rVV10 run on W2MoS6 (space group Cm), +2.4% biaxial strain in the (001) plane (remark: without LO-TO splitting) finished: top zone-centre optical mode = 421 cm-1
r2SCAN meta-GGA run on CuAu I, uniaxial strain ε = +2% along [110] (remark: without LO-TO splitting) finished: top zone-centre optical mode = 193 cm-1